First-principles data

Compound, Symmetry, Case, Theory, Calculated band gap [eV], experiment
In2Te3, R-3c, "(0001) surface, 13.3 Å film", HSE06, 0.00, bulk In2Te3 (F-43m): band gap = 1.0 eV (298 K)
tetragonal KLi2F3, No. 139, "(100) slab, 7.5-Å-thick slab", PBEsol, 6.14, -